First-principles data

At the PBEsol level, CaAgZnSi2 (space group I-4m2, No. 119) (+3% biaxial strain in the (001) plane, other dimensions held) shows a lowest Γ-point phonon frequency excluding acoustic modes (imaginary reported as negative) of 72.63 1/cm.
At the r2SCAN+D3(BJ)-ATM level, BaHSBr (space group P63mc) shows a lowest Γ-point phonon frequency excluding acoustic modes (imaginary reported as negative) of 40.51 1/cm, a mean high-frequency relative permittivity of 3.133, a direction-averaged n(0) of 1.770 and an optical birefringence (extraordinary minus ordinary) of -0.071.
At the HSE06 level, MoP2 (space group C2/m) (at 6 GPa) shows a lowest Γ-point phonon frequency excluding acoustic modes (imaginary reported as negative) of 197.2 1/cm.
According to HSE06, Na3H2F (space group Immm) (at 1.5 GPa) has a lowest Γ-point phonon frequency excluding acoustic modes (imaginary reported as negative) of 151.5 1/cm.